PBEsol gives a neutral carbon interstitial in trigonal Ba₂SrAg₆ (P-31m) (27-atom supercell, elemental reference states) an E_form of 3.27 eV.

rVV10 predicts that a neutral selenium-site vacancy (next to 1 Hf and 2 Zr) in trigonal HfZr₃S₄Se₄ (P3m1) (36-atom supercell, elemental reference states) has an E_form of 2.79 eV.

PBEsol gives a neutral indium-on-phosphorus antisite defect (site 1 of 4) in rhombohedral ordered In₀.₂₅Al₀.₇₅P (R3m) (32-atom supercell, elemental reference states) (remark: doubtful) an E_form of 2.71 eV.

r2SCAN+D3(BJ) predicts that a neutral Lu vacancy in LuScB2O6 (R-3) (40-atom cell, from the pure elements) (remark: doubtful: it includes the strain energy of another functional's geometry) has an E_form of 15.79 eV.

HSE06 predicts that neutral interstitial magnesium in rhombohedral MgAg₃Ga₃ (R-3) (28-atom supercell, elemental reference states) (remark: doubtful: it includes the strain energy of another functional's geometry) has an E_form of -0.77 eV.

r2SCAN+D3(BJ)-ATM gives a neutral arsenic-site vacancy (site 3 of 3) in tetragonal In₃GaP₂As₂ (P-4m2) (32-atom supercell, elemental reference states) an E_form of 2.68 eV.

r2SCAN predicts that a neutral C vacancy in TiW4CN4 (Amm2) (50-atom cell, from the pure elements) has an E_form of 2.62 eV.

rVV10 predicts that a neutral tellurium-site vacancy (site 1 of 12) in triclinic BiInSb₆Te₁₂ (P1) (40-atom supercell, elemental reference states) has an E_form of 1.55 eV.

LDA gives a neutral boron-on-gallium antisite defect (site 1 of 4) in rhombohedral Ga₄BAs₃Sb₂ (R3m) (40-atom supercell, elemental reference states) (remark: doubtful: it includes the strain energy of another functional's geometry) an E_form of 2.06 eV.

PBEsol gives a neutral zirconium-site vacancy in tetragonal Zr₂Pd₉Cu (P4/mmm) (24-atom supercell, elemental reference states) an E_form of 5.37 eV.

OFR2 predicts that a neutral nitrogen-site vacancy (next to 5 Ti and 1 V) in monoclinic Ti₅VC₃N₃ (Pm) (24-atom supercell, elemental reference states) (remark: doubtful: it includes the strain energy of another functional's geometry) has an E_form of 2.75 eV.

HSE06+D3(BJ) predicts that a neutral sulfur-site vacancy (next to 2 Ti and 1 W) in orthorhombic W₂TiMoS₈ (Pmm2) (24-atom supercell, elemental reference states) (remark: doubtful: it includes the strain energy of another functional's geometry) has an E_form of 2.62 eV.

PET-OMat-S (machine-learned potential) gives neutral interstitial tellurium in monoclinic KTlTe₅ (Cm) (28-atom supercell, elemental reference states) (remark: doubtful) an E_form of 0.82 eV.

HSE06 gives a neutral O interstitial in Sc5Bi4Te (I4/m) (30-atom cell, from the pure elements) (remark: doubtful: it includes the strain energy of another functional's geometry) an E_form of -2.89 eV.

r2SCAN+SOC gives a neutral tungsten-site vacancy (site 1 of 3) in rhombohedral ordered W₀.₈₇₅Mo₀.₁₂₅ (R-3m) (32-atom host supercell, W-rich regime) (remark: doubtful: it includes the strain energy of another functional's geometry) an E_form of 3.54 eV.

PET-OMAD-S (machine-learned potential) gives a neutral selenium-site vacancy (site 1 of 2) in tetragonal Sc₄GeSe₃ (I4/mmm) (32-atom supercell, elemental reference states) an E_form of 4.20 eV.

PET-OMat-S (machine-learned potential) gives a neutral Pd vacancy in Pt5Pd2Zn (C2/m) (32-atom cell, from the pure elements) an E_form of 1.25 eV.

r2SCAN gives a neutral molybdenum-site vacancy in tetragonal Ta₂Mo (I4/mmm) (27-atom host supercell, Ta-rich regime) an E_form of 2.57 eV.

r2SCAN predicts that a neutral sulfur-site vacancy (next to 1 Hf and 2 V) in monoclinic Hf₂VSnS₈ (P2/m) (36-atom supercell, elemental reference states) (remark: doubtful: it includes the strain energy of another functional's geometry) has an E_form of 0.81 eV.

HSE06 gives a neutral tellurium-site vacancy (6-fold site) in triclinic GeBiTe₃ (P-1) (30-atom supercell, elemental reference states) (remark: doubtful: it includes the strain energy of another functional's geometry) an E_form of 0.23 eV.

LDA predicts that a neutral bromine-site vacancy in trigonal RbScHgBr₆ (P312) (27-atom supercell, elemental reference states) (remark: doubtful: it includes the strain energy of another functional's geometry) has an E_form of 3.18 eV.

HSE06 predicts that a neutral carbon-site vacancy (site 1 of 4) in monoclinic Hf₅Ta₂C₇ (C2/m) (42-atom supercell, elemental reference states) (remark: doubtful: it includes the strain energy of another functional's geometry) has an E_form of 1.25 eV.

LDA predicts that a neutral silver-site vacancy (next to 6 Ag and 8 Sc) in orthorhombic Sc₃CoAg₂ (Cmmm) (36-atom supercell, elemental reference states) (remark: doubtful: it includes the strain energy of another functional's geometry) has an E_form of 1.77 eV.

TM gives a neutral germanium-site vacancy (site 4 of 6) in monoclinic Sn₃Ge₇Si₂ (C2) (36-atom supercell, elemental reference states) (remark: doubtful: it includes the strain energy of another functional's geometry) an E_form of 0.97 eV.

PBEsol predicts that a neutral selenium-site vacancy (site 6 of 6) in trigonal ordered Mg₀.₅Cd₀.₅Se (P3m1) (48-atom supercell, elemental reference states) has an E_form of 3.92 eV.

HSE06 gives neutral interstitial cadmium in rhombohedral CdSnCl₆ (R-3) (32-atom supercell, elemental reference states) (remark: doubtful: it includes the strain energy of another functional's geometry) an E_form of -0.57 eV.

PBEsol gives a neutral germanium-on-titanium antisite defect in cubic TiPdGe (F-43m) (24-atom supercell, elemental reference states) an E_form of 2.09 eV.

rev-vdW-DF2 gives a neutral germanium-site vacancy (site 5 of 7) in tetragonal Ge₁₃C (I-4m2) (28-atom host supercell, C-rich regime) (remark: doubtful: it includes the strain energy of another functional's geometry) an E_form of 1.76 eV.

rVV10 gives a neutral platinum-site vacancy in rhombohedral CoPt₂Al₄ (R-3m) (28-atom supercell, elemental reference states) (remark: doubtful: it includes the strain energy of another functional's geometry) an E_form of 3.03 eV.

mBEEF gives a neutral yttrium-site vacancy (next to 3 Sb and 3 Te) in rhombohedral Y₈SnSb₃Te₄ (R-3m) (32-atom supercell, elemental reference states) (remark: doubtful: it includes the strain energy of another functional's geometry) an E_form of 1.75 eV.

PBEsol predicts that a neutral cobalt-on-nickel antisite defect in tetragonal MoCoNi₂ (I4/mmm) (36-atom supercell, elemental reference states) has an E_form of 0.22 eV.

MACE-MPA-0+D3(BJ) (machine-learned potential) gives a neutral indium-site vacancy in cubic MgInBi (F-43m) (24-atom supercell, elemental reference states) an E_form of -0.16 eV.